DFT results

amorphous In-Ga-Zn oxide (In:Ga:Zn = 2:1:3), Ga atom (bonded to 5 O at 1.86 to 2.02 Å), defect-free, quenched sample 1 / DFT (r2SCAN) (remark: such values missed their lab check; a learned potential made the glass) / quadrupole coupling C_Q of ⁷¹Ga: 18.9 MHz / field-gradient asymmetry η: 0.51
decomposition of adsorbed CH3C(O)2CHC(CH3)O to adsorbed CH3C(CH)O and adsorbed CH3C(O)O on the Rh(111) surface / harmonic transition-state theory on RPBE//rev-vdW-DF2 / log10 of the forward rate constant in s⁻¹ (200 °C): 13.0 / log10 of the forward rate constant in s⁻¹ (300 °C): 13.1 / log10 of the forward rate constant in s⁻¹ (400 °C): 13.1 / log10 of the backward rate constant in s⁻¹ (300 °C, per site at unit coverages): -5.5
GaN(0001), with OH on three in four of the top Ga atoms and H2O on the rest, after replacing 5.7 OH per nm² by Cl, 1.05 nm² cell / r2SCAN+rVV10 (remark: a rebuilt layer, which a real surface needn't reach; the polar slab has an unscreened field; the starting surface has a lower form) / mean Bader charge before the modification (lifted surface Ga bonded to 1 Cl of the added atoms): 1.74 e / mean Bader charge after the modification (lifted surface Ga bonded to 1 Cl of the added atoms): 1.90 e
AlHI* → AlH* + I* on Al/Co-terminated CoAl(110) / r2SCAN+rVV10//rev-vdW-DF2 (remark: the same calculation in rev-vdW-DF2 missed its lab check; the slab's lower magnetic state isn't used) / activation barrier from the adsorbed reactant: 0.62 eV
columbium carbide (NbC) (Fm-3m), Co_{Nb} center, Δμi ≤ 0 and vacancy E_f ≥ 0 as the only bounds on the rich limits, no limits from other compounds / DFT (r2SCAN) (remark: not checked against measurements) / solution energy (Nb-rich, Co from bulk Co): 2.23 eV / solution energy (C-rich, Co from bulk Co): 2.16 eV
H3PO4-mediated Si–N bond hydrolysis in Si(NH2)3–N(CH3)2 (SiCN cluster model) in water, 3 extra explicit H2O, [etchant] = 1 M, associative pathway / r2SCAN-D4/SMD//B3LYP-D4 (remark: this method missed its lab check) / Gibbs energy of the reactant complex relative to the separated reactants (25 °C): -46.2 kJ/mol / Gibbs energy of the first transition state relative to the separated reactants (Si-O forms and H transfer, 25 °C): -13.8 kJ/mol / Gibbs energy of the first intermediate relative to the separated reactants (adduct, 25 °C): -97.8 kJ/mol / Gibbs energy of the second transition state relative to the separated reactants (2 H transfers, 25 °C): -82.5 kJ/mol / Gibbs energy of the second intermediate relative to the separated reactants (adduct, 25 °C): -88.0 kJ/mol / Gibbs energy of the third transition state relative to the separated reactants (Si-O forms and H transfer, 25 °C): -42.7 kJ/mol
α-quartz silicon(IV) oxide, Sn_{Si}-Mg_{Si} complex, μ_tot(q = +1) = 1 μB, μ_tot(q = 0) = 0 μB / DFT (r2SCAN) (remark: it has rearranged away from the named sites; the same atoms are lower as another defect; from an extrapolated curve; such values missed their lab check) / relaxation energy (charge +1, from the geometry of charge 0): 1.13 eV / Huang Rhys factor (charge +1, from the geometry of charge 0): 34
columbium (Nb), Sn_{Nb} center / RPBE (remark: the same calculation in PBEsol missed its lab check) / relaxation volume: 3.2 Å³ / slope of the formation energy with tensile biaxial strain in the (110) plane: -17 meV/% / slope of the formation energy with tensile strain under uniaxial stress along [100]: -10 meV/%
amorphous mixed oxide of indium, gallium and zinc in the atomic proportions 2:2:1, O atom (bonded to 2 In and 2 Ga at 1.87 to 2.30 Å), pristine structure from quench run 5 / r2SCAN with semicore states (remark: such values missed their lab check; a learned potential made the glass) / quadrupole coupling C_Q of ¹⁷O: -1.78 MHz
HexSH adsorbed on Mo(110), with half a layer of O in threefold hollows (2×1), adsorbed without dissociation, 0.89/nm² / r2SCAN+rVV10 (remark: at best metastable, as a reacted form is lower in r2SCAN+rVV10) / shortest bond from adsorbate S to surface Mo: 2.43 Å / largest change in S-C bond length on adsorption: 0.013 Å / largest change in S-H bond length on adsorption: 0.011 Å
reaction Ru(EtCp)(dmpd)* + O* → Ru(cyclo[C(CH2CH2)CHCHCHCH])(dmpd)* + OH* on Ru(10-11), dmpd: 2,4-dimethylpentadienyl / r2SCAN+rVV10//rev-vdW-DF2 (remark: the same calculation in rev-vdW-DF2 missed its lab check) / activation barrier from the separately adsorbed reactants: 1.59 eV
the reaction Al(C2H5)Br* → AlBr* + C2H5* on Al-terminated γ-TiAl(110) / rev-vdW-DF2 (remark: this method puts whole depositions too far uphill) / reaction energy (each species adsorbed separately): 0.36 eV
regular Ga–O bond near the interface between amorphous InGa3Zn2O8 and amorphous Al2O3 on top of it, 1.3 Å into the amorphous Al2O3 from interface 1, total charge 0, reaction: among the atoms of Ga-O + H2, a step that breaks H-H and forms O-H and Al-H / HISS (remark: one path at one site in one model; not checked against measurements) / reaction energy (final less initial state): 0.98 eV
diamond cubic Si (Fd-3m), In on Si's site next to a vacancy of Si, charge 0, spin 1/2, about C2h symmetry, nucleus: Si with 3 Si at 2.34 to 2.39 Å and 1 In at 2.86 Å, 3.81 Å from the atom with the most spin, mean of 4 alike / PBEsol on HSE06 geometries (remark: sensitive to the k-mesh) / net spin on the atom (in its Voronoi cell): 0.044 electrons
gaseous ZnH(nPr) / PBE0-D3(BJ) / dipole moment: 0.75 D / HOMO energy: -7.07 eV / theoretical HOMO-LUMO gap: 6.59 eV / zero-point energy: 260.4 kJ/mol / standard entropy at 298 K: 332 J/(mol K) / harmonic wavenumber of the strongest infrared band: 1923 cm-1
melt-quenched amorphous InGaZnO4 (quench rate 270 K/ps), O atom (bonded to 2 Ga and 1 Zn; 2.80 Å from the defect) at an O vacancy (charge +2; the missing O was bonded to 1 Ga and 2 Zn; nearest metals Zn at 2.2 Å, Zn at 2.4 Å, Ga at 2.5 Å, Ga at 2.7 Å and Ga at 2.7 Å) / HSE06 on r2SCAN geometries (remark: such values missed their lab check; a learned potential made the glass; includes a lasting rearrangement of the glass) / quadrupole coupling C_Q of ¹⁷O: 5.56 MHz
Mg/Si co-substituted wurtzite AlN with cation-site fractions of 8.33% Mg and 8.33% Si, (0001) film, +3% epitaxial strain, one Al40Mg4Si4N48 SQS supercell / r2SCAN+rVV10 (remark: not checked against measurements) / lattice constant a: 3.202 Å / lattice constant c: 4.886 Å
amorphous mixed oxide of indium, gallium and zinc in the atomic proportions 4:2:3, interstitial H (charge 0; as H on metal; nearest metals Zn at 1.8 Å, Ga at 2.6 Å, Zn at 2.8 Å, In at 2.8 Å and In at 3.1 Å) / HSE06 on r2SCAN geometries (remark: not checked against measurements; a learned potential made the glass; the structure isn't a minimum in HSE06; this form is never the stable one in HSE06) / standard deviation of the whole ESR pattern from In, Ga and H hyperfine splittings: 20.1 mT / standard deviation of the whole ESR pattern from In, Ga and H hyperfine splittings (without the nucleus that adds most): 7.9 mT / participation ratio of the spin (as a share of a cell of about 170 atoms): 0.028
monoclinic hafnium(IV) oxide (P21/c), Mn_{Hf} center, μ_tot(q = +2) = 5 μB, μ_tot(q = +1) = 4 μB / DD-r2SCAN + one-dimensional multiphonon theory with HSE06 coupling (remark: the spin is unsure; the host also self-traps holes; from an extrapolated curve; such values missed their lab check badly, and real capture can be far faster) / direct multiphonon capture cross-section at 300 K (hole capture at charge +1): 3.5e-17 cm²
gaseous Al2(C4H10NO)2(Me)4 in the saturated vapor over solid Al2(C4H10NO)2(Me)4 (C4H10NO has SMILES CNCCC[O-]), molecular solid, P21/c, 2 f.u. per primitive cell / r2SCAN+rVV10//rev-vdW-DF2 (remark: the same calculation in rev-vdW-DF2 missed its lab check on differences between like compounds; melting and decomposition are ignored) / mole fraction (at the temperature where the vapor pressure is 1 Torr): 0.28
copper (Cu) (Fm-3m), tensile axis ∥ [100], all other σij = 0 / RPBE (remark: past the first instability in r2SCAN) / true tensile stress (at 40% tensile strain): 21.4 GPa / true tensile stress (at 42.5% tensile strain): 21.0 GPa
the aqueous equilibrium [Ni(H2O)6]²⁺ + H2NSO3⁻ ⇌ [Ni(H2NSO3)(H2O)5]⁺ + H2O, ligand, in any protonation state: sulfamate / r2SCAN-D4/SMD//B3LYP-D4 with 12 explicit outer waters (remark: the same calculation in ωB97M-V/SMD missed its lab check; the method's mean absolute error on like measurements is 1.9 log units) / log10 of the binding constant at 25 °C: 3.2
dissociative ionization of gaseous ZrF2(OH)2 to ZrF2(OH)⁺ + OH + 2e⁻ by electron impact / CCSD(T)//ωB97X-D3(BJ) (remark: not checked against measurements) / thermochemical threshold energy at 0 K: 12.90 eV
a-In-Ga-Zn-O (In:Ga:Zn = 3:1:2) containing an O_i defect, site relaxing to a peroxide at q = 0, d(O–Ga) = 1.92 Å and d(O–Zn) = 1.98 Å on the first O, d(O–Ga) = 2.02, 2.09 Å on the second / HISS (remark: a learned potential made the glass; not checked against measurements, and a related check on crystals missed; a single hole may be bound too weakly; one site in one model) / transition level below conduction band (0/-1): -0.10 eV / transition level below conduction band (-1/-2): 1.97 eV / transition level above valence band (0/-1): 3.14 eV / transition level above valence band (-1/-2): 1.07 eV
the gas-phase dissociative ionization e⁻ + InMe3(SMe2) → InMe2(SMe2)⁺ + CH3 + 2 e⁻ / PBE0-D3(BJ)//ωB97X-D3(BJ) (remark: not checked against measurements) / thermochemical threshold energy at 0 K: 7.69 eV
amorphous Ga2O3, Ga atom (bonded to 4 O at 1.83 to 1.90 Å) (the higher in coupling of 2 such), defect-free, quenched sample 1 / LAK on r2SCAN geometries (remark: such values missed their lab check; a learned potential made the glass) / quadrupole coupling C_Q of ⁷¹Ga: -20.2 MHz
gas-phase dissociative electron attachment e⁻ + AlH2(SMe) → AlH2 + SMe⁻ / ωB97M-V//ωB97X-D3(BJ) (remark: not checked against measurements) / thermochemical threshold energy at 0 K: 2.14 eV
zinc-blende GaAs (F-43m), vacancy of Ga next to interstitial H, charge -1, spin 1/2, about Cs symmetry, nucleus: Ga with 4 As at 2.46 to 2.49 Å, 2.47 Å from the atom with the most spin, mean of 2 alike / PBEsol on HSE06 geometries (remark: probably depends on the cell's size) / net spin on the atom (in its Voronoi cell): 0.025 electrons
reaction HOF(g) + e⁻ → OH⁺(g) + F⁻(g) + e⁻ / PBE0-D3(BJ)//ωB97X-D3(BJ) (remark: not checked against measurements) / thermochemical threshold energy at 0 K: 11.68 eV
gaseous Co(O2CH)2⁺, triplet, cation of: bis(formato)cobalt / ωB97X-D3(BJ) / zero-point energy: 1.347 eV
amorphous Al2O3 with 7.2 OH/nm², reaction OH* + imidazole → N2C3H3* + H2O, 1.11 nm² supercell, gas pressure 10 Pa / transition-state theory on r2SCAN+rVV10 (remark: this method missed its lab check on sticking probabilities; one patch of a glass that a learned potential made; other bonds change too; the slab has a lower form) / Arrhenius activation energy of the reaction from the adsorbed state (250 °C): 1.37 eV / log10 of the prefactor of the reaction from the adsorbed state in s⁻¹ (250 °C): 11.8 / log10 of the rate constant of the reaction from the adsorbed state in s⁻¹ (250 °C): -1.4 / log10 of the reverse rate constant in s⁻¹ (250 °C): 12.5 / log10 of the reaction probability per collision (250 °C): -10.3
CoH(PF3)3 adsorbed on Co/Si-terminated CoSi(100) precovered with 15.4 Si per nm², 1.56 nm² cell / rev-vdW-DF2 (remark: the layer is metastable) / net Bader charge on the adsorbate: -0.45 e / work function change on adsorption: 0.20 eV / highest harmonic wavenumber of the adsorbate: 1394 cm-1